We ran scalar-relativistic Hartree-Fock on the isolated neutral Al–Al diatomic system (pair energy minus the sum of the isolated-atom energies, lowest state found) (remark: not checked against measurements) and found that its interaction energy (0.8 Å apart) is 107.2 eV, its interaction energy (0.9 Å apart) is 70.17 eV, its interaction energy (1 Å apart) is 48.34 eV, its interaction energy (1.1 Å apart) is 34.68 eV, its interaction energy (1.2 Å apart) is 25.57 eV and its interaction energy (1.3 Å apart) is 19.09 eV.
We ran scalar-relativistic r2SCAN on a single gas-phase pair of neutral Cs and Ir atoms (pair energy minus the sum of the isolated-atom energies, lowest state found) (remark: not checked against measurements; lacks spin-orbit coupling, which matters here) and found that its interaction energy (2 Å apart) is 0.644 eV, its interaction energy (2.2 Å apart) is -1.145 eV and its interaction energy (2.4 Å apart) is -1.912 eV.
When a single gas-phase pair of neutral C and Ar atoms (pair energy minus the sum of the isolated-atom energies, lowest state found) is calculated with scalar-relativistic MP2 (remark: not checked against measurements), the interaction energy (0.1 Å apart) is 8155.2 eV, the interaction energy (0.125 Å apart) is 5742.2 eV, the interaction energy (0.15 Å apart) is 4260.0 eV, the interaction energy (0.2 Å apart) is 2575.2 eV, the interaction energy (0.25 Å apart) is 1657.1 eV and the interaction energy (0.3 Å apart) is 1107.3 eV.
We ran scalar-relativistic r2SCAN on a single gas-phase pair of neutral Cr and Hf atoms (pair energy minus the sum of the isolated-atom energies, lowest state found) (remark: not checked against measurements; lacks spin-orbit coupling, which matters here) and found that its interaction energy (1.6 Å apart) is 3.353 eV, its interaction energy (1.8 Å apart) is 0.073 eV and its interaction energy (2 Å apart) is -0.748 eV.
When an isolated pair of neutral Rh and Ba atoms (lowest electronic state found, relative to the separate atoms) is calculated with scalar-relativistic CCSD(T) (remark: not checked against measurements; less sure, as one determinant describes the pair poorly), the interaction energy (0.7 Å apart) is 1116.4 eV, the interaction energy (2 Å apart) is -2.177 eV and the interaction energy (2.2 Å apart) is -3.028 eV.
We ran scalar-relativistic Hartree-Fock on an isolated pair of neutral O and Hf atoms (lowest electronic state found, relative to the separate atoms) (remark: not checked against measurements; lacks spin-orbit coupling, which matters here) and found that its interaction energy (0.8 Å apart) is 144.9 eV, its interaction energy (0.9 Å apart) is 82.19 eV, its interaction energy (1 Å apart) is 46.70 eV, its interaction energy (1.1 Å apart) is 25.68 eV, its interaction energy (1.2 Å apart) is 12.69 eV and its interaction energy (1.3 Å apart) is 4.667 eV.
We ran scalar-relativistic MP2 on a single gas-phase pair of neutral He and O atoms (pair energy minus the sum of the isolated-atom energies, lowest state found) (remark: not checked against measurements) and found that its interaction energy (2 Å apart) is 0.137 eV, its interaction energy (2.2 Å apart) is 0.053 eV and its interaction energy (2.4 Å apart) is 0.019 eV.
We ran scalar-relativistic PBE0 on a single gas-phase pair of neutral Co and Cd atoms (pair energy minus the sum of the isolated-atom energies, lowest state found) (remark: not checked against measurements) and found that its interaction energy (0.7 Å apart) is 594.0 eV, its interaction energy (0.8 Å apart) is 355.6 eV, its interaction energy (0.9 Å apart) is 224.2 eV, its interaction energy (1 Å apart) is 145.0 eV, its interaction energy (1.1 Å apart) is 94.46 eV and its interaction energy (1.2 Å apart) is 61.78 eV.
When a single gas-phase pair of neutral Rh and Ta atoms (pair energy minus the sum of the isolated-atom energies, lowest state found) is calculated with scalar-relativistic MP2 (remark: not checked against measurements; less sure, as one determinant describes the pair poorly), the interaction energy (0.8 Å apart) is 629.5 eV.
When a single gas-phase pair of neutral Ti and Hf atoms (pair energy minus the sum of the isolated-atom energies, lowest state found) is calculated with scalar-relativistic ωB97M-V (remark: not checked against measurements; lacks spin-orbit coupling, which matters here), the interaction energy (1.6 Å apart) is 5.861 eV, the interaction energy (1.8 Å apart) is 1.124 eV and the interaction energy (2 Å apart) is -0.203 eV.
We ran scalar-relativistic LDA on a single gas-phase pair of neutral He and Ba atoms (pair energy minus the sum of the isolated-atom energies, lowest state found) (remark: not checked against measurements) and found that its interaction energy (3.75 Å apart) is 0.026 eV and its interaction energy (4 Å apart) is 0.011 eV.
We ran scalar-relativistic r2SCAN on a single gas-phase pair of neutral Cl and Ag atoms (pair energy minus the sum of the isolated-atom energies, lowest state found) (remark: not checked against measurements) and found that its interaction energy (2 Å apart) is -2.581 eV.
We ran scalar-relativistic PBE0 on an isolated pair of neutral Nb and Os atoms (lowest electronic state found, relative to the separate atoms) (remark: not checked against measurements) and found that its interaction energy (0.8 Å apart) is 635.0 eV, its interaction energy (0.9 Å apart) is 374.7 eV and its interaction energy (1 Å apart) is 222.2 eV.
When a single gas-phase pair of neutral Cs and Au atoms (pair energy minus the sum of the isolated-atom energies, lowest state found) is calculated with scalar-relativistic MP2 (remark: not checked against measurements), the interaction energy (1.8 Å apart) is 10.07 eV, the interaction energy (2 Å apart) is 3.048 eV, the interaction energy (2.2 Å apart) is -0.180 eV and the interaction energy (2.4 Å apart) is -1.733 eV.
We ran scalar-relativistic LDA on an isolated pair of neutral Mg and Sb atoms (lowest electronic state found, relative to the separate atoms) (remark: not checked against measurements) and found that its interaction energy (0.6 Å apart) is 673.0 eV, its interaction energy (0.7 Å apart) is 418.3 eV, its interaction energy (0.8 Å apart) is 263.0 eV, its interaction energy (0.9 Å apart) is 163.5 eV, its interaction energy (1 Å apart) is 103.2 eV and its interaction energy (1.1 Å apart) is 67.00 eV.
When an isolated pair of neutral O atoms (lowest electronic state found, relative to the separate atoms) is calculated with scalar-relativistic MP2 (remark: not checked against measurements; the basis may hold a barely bound electron too tightly), the interaction energy (0.7 Å apart) is 36.73 eV.